{"formula": "AgRhS₂", "sg": "R3̄m", "xc": "HSE06", "complexity factor of the holes in HSE06": 5.8, "hole mass in HSE06, in the lightest direction [mₑ]": 1.30, "hole mass in HSE06, in the heaviest direction [mₑ]": 2.32, "least vertical distance from the holes' band to the next, near its edge, in HSE06 [eV]": 0.12, "assured complexity factor of the holes in HSE06": 5.8, "assured density-of-states mass of the holes in HSE06 [mₑ]": 5.92}
{"formula": "Rb₂P₂S₆", "sg": "Immm", "xc": "HSE06", "complexity factor of the holes in HSE06": 4.9, "hole mass in HSE06, in the lightest direction [mₑ]": 0.58, "hole mass in HSE06, in the heaviest direction [mₑ]": 10.76, "least vertical distance from the holes' band to the next, near its edge, in HSE06 [eV]": 0.14, "assured complexity factor of the holes in HSE06": 4.2, "assured density-of-states mass of the holes in HSE06 [mₑ]": 2.86}
{"formula": "chalcopyrite CuAlTe₂", "xc": "HSE06", "complexity factor of the holes in HSE06": 1.1, "hole mass in HSE06, in the lightest direction [mₑ]": 0.45, "hole mass in HSE06, in the heaviest direction [mₑ]": 0.53, "least vertical distance from the holes' band to the next, near its edge, in HSE06 [eV]": 0.01, "assured complexity factor of the holes in HSE06": 1.1, "assured density-of-states mass of the holes in HSE06 [mₑ]": 0.54}
{"formula": "Hg₅Te₄S", "sg": "P3m1", "xc": "HSE06", "complexity factor of the holes in HSE06": 1.1, "hole mass in HSE06, in the lightest direction [mₑ]": 0.24, "hole mass in HSE06, in the heaviest direction [mₑ]": 1.16, "least vertical distance from the holes' band to the next, near its edge, in HSE06 [eV]": 0.02, "assured complexity factor of the holes in HSE06": 1.1, "assured density-of-states mass of the holes in HSE06 [mₑ]": 0.35}
{"formula": "thortveitite-type Y₂Si₂O₇", "xc": "HSE06", "complexity factor of the holes in HSE06": 1.8, "hole mass in HSE06, in the lightest direction [mₑ]": 1.85, "hole mass in HSE06, in the heaviest direction [mₑ]": 4.34, "least vertical distance from the holes' band to the next, near its edge, in HSE06 [eV]": 0.07, "assured complexity factor of the holes in HSE06": 1.1, "assured density-of-states mass of the holes in HSE06 [mₑ]": 2.61}
{"formula": "K₂CdSnO₄", "sg": "C2", "xc": "HSE06", "complexity factor of the holes in HSE06": 1.1, "hole mass in HSE06, in the lightest direction [mₑ]": 1.87, "hole mass in HSE06, in the heaviest direction [mₑ]": 7.25, "least vertical distance from the holes' band to the next, near its edge, in HSE06 [eV]": 0.30, "assured complexity factor of the holes in HSE06": 1.1, "assured density-of-states mass of the holes in HSE06 [mₑ]": 2.53}
{"formula": "ZnBe₂Te₃", "sg": "Cc", "xc": "HSE06", "complexity factor of the holes in HSE06": 1.6, "hole mass in HSE06, in the lightest direction [mₑ]": 0.39, "hole mass in HSE06, in the heaviest direction [mₑ]": 0.46, "least vertical distance from the holes' band to the next, near its edge, in HSE06 [eV]": 0.01, "assured complexity factor of the holes in HSE06": 1.6, "assured density-of-states mass of the holes in HSE06 [mₑ]": 0.60}
{"formula": "inverse spinel Zn₂SnO₄", "sg": "Imma", "xc": "HSE06", "complexity factor of the holes in HSE06": 5.5, "hole mass in HSE06, in the lightest direction [mₑ]": 0.75, "least vertical distance from the holes' band to the next, near its edge, in HSE06 [eV]": 0.25, "assured complexity factor of the holes in HSE06": 3.1, "assured density-of-states mass of the holes in HSE06 [mₑ]": 3.61}
{"formula": "AgAl₃As₂Te₂", "sg": "P4̄m2", "xc": "HSE06", "complexity factor of the holes in HSE06": 2.3, "hole mass in HSE06, in the lightest direction [mₑ]": 0.47, "hole mass in HSE06, in the heaviest direction [mₑ]": 3.26, "least vertical distance from the holes' band to the next, near its edge, in HSE06 [eV]": 0.13, "assured complexity factor of the holes in HSE06": 0.9, "assured density-of-states mass of the holes in HSE06 [mₑ]": 0.55}